Simulation summary

With r2SCAN + spin-orbit coupling, we obtain for BaMg2Si2O7 in C2/c a VB spin splitting of 0.00 meV, an α (VB spin splitting) of 0.00 eV Å, a magnitude of the conduction-band spin splitting of 0.00 meV and a SOC-induced spin-splitting parameter α (conduction band) of 0.00 eV Å.
Calculations on Ti4NiZn5 in P4/mmm with r2SCAN meta-GGA yield a shortest Ni–Zn bond length of 2.47 Å and a shortest Ti–Zn bond length of 2.76 Å.